* Y5AlSi5 (Cmcm, orthorhombic): DFT-r2SCAN worst-axis resistivity scaling figure of merit ρ_0 × λ 36.2 ×10⁻¹⁶ Ω m²
* PtV2Te6 (C2/m, monoclinic): r2SCAN+rVV10 worst-axis resistivity scaling figure of merit ρ_0 × λ 68.7 ×10⁻¹⁶ Ω m²
* Nb4GaC2N (P-6m2): DFT-r2SCAN worst-axis resistivity scaling figure of merit ρ_0 × λ 22.9 ×10⁻¹⁶ Ω m²
* TaCoSi (P2_1/m, monoclinic): DFT-r2SCAN worst-axis resistivity scaling figure of merit ρ_0 × λ 74.3 ×10⁻¹⁶ Ω m²
* La5YN4 (C2/m, monoclinic): DFT-r2SCAN worst-axis resistivity scaling figure of merit ρ_0 × λ 43.6 ×10⁻¹⁶ Ω m², transport spin polarization P_t 7 %
* Co4Ni4Rh (I4/mmm, tetragonal): DFT-r2SCAN worst-axis resistivity scaling figure of merit ρ_0 × λ 7.93 ×10⁻¹⁶ Ω m², transport spin polarization P_t 60 %
* Zr3NbPd2 (P4/mmm, tetragonal): DFT-r2SCAN worst-axis resistivity scaling figure of merit ρ_0 × λ 17.2 ×10⁻¹⁶ Ω m², transport spin polarization P_t -6 %
* Mg2Zn4Ga3 (P-1, triclinic): DFT-r2SCAN worst-axis resistivity scaling figure of merit ρ_0 × λ 15.0 ×10⁻¹⁶ Ω m²
* Ca5AuSi2 (I4/mcm): DFT-r2SCAN worst-axis resistivity scaling figure of merit ρ_0 × λ 37.6 ×10⁻¹⁶ Ω m²
* ZrGa (I4_1/amd, tetragonal): DFT-r2SCAN worst-axis resistivity scaling figure of merit ρ_0 × λ 44.2 ×10⁻¹⁶ Ω m²
* Sr2MgGa3Al4 (P-4m2, tetragonal): DFT-r2SCAN worst-axis resistivity scaling figure of merit ρ_0 × λ 134 ×10⁻¹⁶ Ω m²
* Y2IrCu2 (C2/m, monoclinic): DFT-r2SCAN worst-axis resistivity scaling figure of merit ρ_0 × λ 29.2 ×10⁻¹⁶ Ω m²
* Li3Pa3USe8 (R-3m, rhombohedral): DFT-r2SCAN worst-axis resistivity scaling figure of merit ρ_0 × λ 89.1 ×10⁻¹⁶ Ω m², transport spin polarization P_t 100 %
* Fe3Pd (P4/mmm, tetragonal): DFT-r2SCAN worst-axis resistivity scaling figure of merit ρ_0 × λ 10.7 ×10⁻¹⁶ Ω m², transport spin polarization P_t 67 %
* Sr3Sn2Ge2 (Immm, orthorhombic): DFT-r2SCAN worst-axis resistivity scaling figure of merit ρ_0 × λ 72.9 ×10⁻¹⁶ Ω m²
* Y2FeIr4Ge3 (P-4m2, tetragonal): DFT-r2SCAN worst-axis resistivity scaling figure of merit ρ_0 × λ 47.3 ×10⁻¹⁶ Ω m²
* BaSrAuZn (Amm2): DFT-r2SCAN worst-axis resistivity scaling figure of merit ρ_0 × λ 42.4 ×10⁻¹⁶ Ω m²
* CrPd2 (Pnma): DFT-r2SCAN worst-axis resistivity scaling figure of merit ρ_0 × λ 18.8 ×10⁻¹⁶ Ω m²
* Hf5MoZn4 (P4/mmm, tetragonal): DFT-r2SCAN worst-axis resistivity scaling figure of merit ρ_0 × λ 62.6 ×10⁻¹⁶ Ω m²
* Sc2Ag3Ga2 (Cmmm, orthorhombic): DFT-r2SCAN worst-axis resistivity scaling figure of merit ρ_0 × λ 19.5 ×10⁻¹⁶ Ω m²
* Ti5Mn4 (P-3m1, trigonal): DFT-r2SCAN worst-axis resistivity scaling figure of merit ρ_0 × λ 18.5 ×10⁻¹⁶ Ω m², transport spin polarization P_t -3 %
* Ni2RuRh5 (I4/mmm): DFT-r2SCAN worst-axis resistivity scaling figure of merit ρ_0 × λ 5.86 ×10⁻¹⁶ Ω m², transport spin polarization P_t -8 %
* CuTa2S6 (C2/m, monoclinic): r2SCAN+rVV10 worst-axis resistivity scaling figure of merit ρ_0 × λ 177 ×10⁻¹⁶ Ω m²
* ordered ZrGa0.75Al0.25 (Pmm2, orthorhombic): DFT-r2SCAN worst-axis resistivity scaling figure of merit ρ_0 × λ 31.1 ×10⁻¹⁶ Ω m²